First-principles data

ωB97M-V/SMD//B3LYP-D4 with no outer waters gives [CdBr(H2O)5]⁺(aq) (six-coordinate, distorted octahedral, singlet spin state) a net atomic charge of cadmium from intrinsic atomic orbitals of 1.52 e, an IAO atomic charge of the bromine ligand of -0.79 e, a mean IAO fragment charge per aquo ligand of 0.05 e and an IAO partial charge of the most positively charged hydrogen atom of 0.430 e.